Computed values

Compound	Symmetry	System	Theory	Result
Ru2Al3	I4/mmm, No. 139	chromium at the ruthenium position	r2SCAN	partial charge on chromium from Bader analysis -0.08 e; magnetic moment on the Cr atom 2.92 μB; Ω_rel 2.0 Å3; minimum Cr-Al distance 2.60 angstrom; minimum Cr-Ru distance 2.83 angstrom
RuSi	Pm-3m, No. 221	chromium diffusing by the vacancy mechanism, substitutional on the Ru site, paired with V_Ru	r2SCAN	Bader charge on Cr at the saddle point 0.32 e; m_Cr at the TS 0 μB; relaxation volume ΔV_rel at the transition state -0.2 Å3; d_min(Cr-Si) at the TS 2.42 angstrom; d_min(Cr-Ru) at the TS 2.90 angstrom